Task: estimate the HSE06 result for Sn replacing Mg (Sn_Mg) in hexagonal Mg3RhPd2Ga3 (space group P-62m, #189) (1 out of 9).
Answer: density of states within about 0.4 eV of the Fermi energy 0.298 states/eV per atom

Q: What does PBEsol give for tetragonal TaFePt2 (space group I4/mmm, #139)?
A: The density of states within about 0.4 eV of the Fermi energy is 0.606 states/eV per atom, the spin polarization near E_F is -44.43 % and the max. atomic spin moment m_s is 2.308 μB.

Q: What does PBEsol give for hexagonal ZrCuGa (space group P-6m2, #187)?
A: The density of states within about 0.4 eV of the Fermi energy is 0.484 states/eV per atom.

Q: What does r2SCAN give for a neutral H interstitial in BaLaFeBiO6 (space group Cm) (30-atom cell)?
A: The density of states within about 0.4 eV of the Fermi energy is 0.066 states/eV per atom, the spin polarization near E_F is 74.80 %, the total spin magnetic moment of the cell is 13 μB and the max. atomic spin moment m_s is 3.824 μB.

Task: estimate the HSE12 result for Ag replacing Mg (Ag_Mg) in cubic Ca4MgAu (space group F-43m, #216) (1 out of 4).
Answer: density of states within about 0.4 eV of the Fermi energy 0.640 states/eV per atom

Q: What does PBEsol give for monoclinic CrCo4 (space group C2/m, #12) (remark: doubtful: it relaxed to a cell whose proportions differ from the given one's by over 8%)?
A: The density of states within about 0.4 eV of the Fermi energy is 1.450 states/eV per atom, the spin polarization near E_F is -19.11 % and the max. atomic spin moment m_s is 1.064 μB.

Q: What does TM give for a neutral Co antisite on the Fe site (Co_Fe) in tetragonal BaFeCoP2 (space group I-4m2, #119) (25-atom host supercell)?
A: The density of states within about 0.4 eV of the Fermi energy is 0.610 states/eV per atom.

Task: estimate the HSE06 result for a neutral B interstitial (B_i) in tetragonal Zr2Sn (space group I4/mcm, #140) (24-atom host supercell).
Answer: density of states within about 0.4 eV of the Fermi energy 0.428 states/eV per atom

Q: What does HSE06 give for Mn replacing Fe (Mn_Fe) in tetragonal La2FeIr3P4 (space group P-4m2, #115) (1 out of 4) (remark: doubtful: the cell isn't fully relaxed)?
A: The density of states within about 0.4 eV of the Fermi energy is 0.309 states/eV per atom, the spin polarization near E_F is 4.79 %, the total spin magnetic moment of the cell is 13.11 μB and the max. atomic spin moment m_s is 4.026 μB.

Q: What does r2SCAN+rVV10 give for a neutral Se antisite on the Pt site (Se_Pt) in trigonal SnPtSe4 (space group P-3m1, #164) (24-atom host supercell)?
A: The density of states within about 0.4 eV of the Fermi energy is 0.190 states/eV per atom.

Task: estimate the HSE06 result for a neutral Co-site vacancy (V_Co) (site 1 of 5) in orthorhombic Co7Ni5 (space group Pmm2, #25) (36-atom host supercell) (remark: doubtful: the cells may be in different spin or electronic states, so their differences needn't come from the stated change).
Answer: density of states within about 0.4 eV of the Fermi energy 0.296 states/eV per atom, spin polarization near E_F -26.57 %, total spin magnetic moment of the cell 51.2 μB and max. atomic spin moment m_s 2.103 μB

Task: estimate the r2SCAN result for monoclinic Zr2Ti3CrN6 (space group C2/m, #12).
Answer: density of states within about 0.4 eV of the Fermi energy 0.369 states/eV per atom, spin polarization near E_F -9.52 % and max. atomic spin moment m_s 2.428 μB